Calculated properties

CuNiBr4 (No. 31); r2SCAN+U+rVV10 (remark: the magnetic order is undecided); magnetization M 0.00 Bohr magnetons per atom
UFeSi2 (No. 11); GGA-PBE; calculated density 9.12 g cm⁻³; energy above the convex hull of competing phases 19 meV atom⁻¹; crystal binding energy relative to isolated atoms 5.54 eV per atom; total DOS at the Fermi energy 1.36 per eV per atom
Rb3MnH5 (No. 140); r²SCAN; QTAIM atomic charge q(H) -0.67 e
VWB2 (Amm2); GGA-PBE; rigidity modulus 217 GPa; tensile modulus 528 GPa
Sc2OsSi (No. 225); GGA-PBE; V/N 17.0 Å3/atom
LuHf2Pt3Sn3 (No. 119); GGA-PBE; formation energy -0.97 eV per atom
RbTaSe3 (No. 186); HSEsol; formation energy -1.07 eV per atom
Lu6NiTl2 (No. 71); r²SCAN; calculated density 10.95 g cm⁻³; energy above the convex hull of competing phases 33 meV atom⁻¹; crystal binding energy relative to isolated atoms 4.17 eV per atom; total DOS at the Fermi energy 0.76 per eV per atom
BaCrO4 (No. 88), treated as non-magnetic; r2SCAN+U; formation energy -2.48 eV per atom [expt.: BaCrO4 (Pnma): formation enthalpy -1446 kJ/mol, or -2.4978 eV/atom (298 K)]
La2IrSi (I41md); r²SCAN; V/N 25.3 Å3/atom
AcMgPTe (No. 14); r²SCAN; magnetization M 0.00 Bohr magnetons per atom
SrMn2P2 (No. 164); GGA-PBE; calculated density 4.35 g cm⁻³; energy above the convex hull of competing phases 92 meV atom⁻¹; crystal binding energy relative to isolated atoms 3.96 eV per atom; total DOS at the Fermi energy 0.49 per eV per atom